First-principles data

formula & space group & case & method & remark & result & experimental value \\
\hline
La$_2$InGa$_{11}$ & No. 8 & - & PBEsol & - & theoretical E$_g$ 0.00 eV & - \\
TiNbAl6 & C2/m & neutral Al vacancy (next to 8 Al, 1 Nb and 3 Ti), 24-atom cell & PW91 & - & electronic DOS in a window of about ±0.4 eV centered on the Fermi energy 0.498 states/eV per atom & - \\
Sn$_2$GeSiO$_8$ & No. 65 & neutral missing tin atom, supercell of 24 atoms & TASK & - & maximum site-projected spin moment 0.560 μB & - \\
4H-zinc sulfide & - & - & PBEsol & - & theoretical maximum bandgap in the neighbourhood of the Fermi energy 2.133 eV; theoretical highest occupied to lowest unoccupied eigenvalue gap 2.133 eV & band gap 3.85 eV (4H) \\
InAl$_3$O$_6$ & No. 146 & tin incorporated on the indium sublattice, 1 of 4 replaced & PBEsol & - & length of lattice vector a 4.981 Å; unit-cell parameter c 13.32 Å; ⟨d⟩ from the doped site to its 6 NNs 2.219 Å; per-atom volume change ΔV/V$_0$ 0.650 % & - \\
titanium dioxide & No. 62 & - & PBEsol & - & theoretical maximum bandgap in the neighbourhood of the Fermi energy 2.913 eV; theoretical highest occupied to lowest unoccupied eigenvalue gap 2.913 eV & TiO2 (phase not stated): band gap 3.03 eV (0 K) \\
Janus SnSSe & - & 2D form, 2-layer-thick film & LDA & doubtful & EA 5.74 eV & - \\
Ga$_2$TeSe & - & 2D form & PBE & doubtful & EA 3.96 eV & - \\